{"formula": "amorphous Zr56Ba44 oxide", "xc": "r2SCAN+rVV10", "remark": "a learned potential made the glass", "high-frequency relative permittivity (ε_∞)": 3.86, "ε_static": 18.0}
{"formula": "amorphous Si0.75Al0.25O1.364N0.341", "xc": "r2SCAN+rVV10", "remark": "a learned potential made the glass", "high-frequency relative permittivity (ε_∞)": 2.53, "ε_static": 5.12}